Simulation summary

r2SCAN ΔSCF on r2SCAN+rVV10 geometries gives a C atom (in C2H6N; bonded to 3 H and N; one of 2 alike) of the adsorbed product of the step ZrCp(NMe2)3 → Zr(C5H5)(NMe2)2* + NMe2* on clean TiN(100) slab (areal coverage of 0.86 per square nanometer) (remark: not checked against measurements; the program warned about the relaxation's electronic state; the product may have lower forms) an initial-state part of the C 1s shift (relative to C bonded to 3 H and N in gaseous ZrCp(NMe2)3, after adding the adsorbate-free surface's work function) of -0.08 eV.